Computed values

| crystal | space group | case | method | remark | result |
|---|---|---|---|---|---|
| Fe2CoNi | P4/mmm | -1% biaxial strain in the (001) plane | EAM (force field) | - | energy difference ΔE with respect to the unstrained lattice 0.584 meV per atom; average in-plane normal stress (+ tensile, − compressive) -0.811 GPa |
| LiC | Immm | +1.5% uniaxial strain along [001] | PBE+D3(BJ) | - | energy difference ΔE with respect to the unstrained lattice 0.634 meV per atom; σ_uniaxial (tensile > 0) 1.270 GPa |
| Pt3SSe5 | R3 | +3% biaxial strain in the (0001) plane | PBE+D3(BJ) | - | energy difference ΔE with respect to the unstrained lattice 20.78 meV per atom; average in-plane normal stress (+ tensile, − compressive) 5.637 GPa |
| wurtzite AlN | P63mc | -1% uniaxial strain along [11-20] | MEAM (force field) | - | energy difference ΔE with respect to the unstrained lattice 0.641 meV per atom; σ_uniaxial (tensile > 0) -2.019 GPa |
| BiSbS3 | - | sheet, +1.5% biaxial strain in its plane | SCAN | - | energy difference ΔE with respect to the unstrained lattice 3.807 meV per atom; average in-plane stress σ2D (+ tensile, − compressive) 1.425 N/m |
| W4S7Se | P3m1 | +1.6% biaxial strain in the (0001) plane | PET-OMat-S+D3(BJ) (machine-learned potential) | - | energy difference ΔE with respect to the unstrained lattice 7.439 meV per atom; average in-plane normal stress (+ tensile, − compressive) 4.074 GPa |
| SnSiC2 | R3m | +1.6% biaxial strain in the (0001) plane | PBEsol | - | energy difference ΔE with respect to the unstrained lattice 8.063 meV per atom; average in-plane normal stress (+ tensile, − compressive) 6.109 GPa |
| AuAgZn2 | Fm-3m | +0.8% biaxial strain in the (001) plane | BLYP | doubtful | energy difference ΔE with respect to the unstrained lattice -1.974 meV per atom |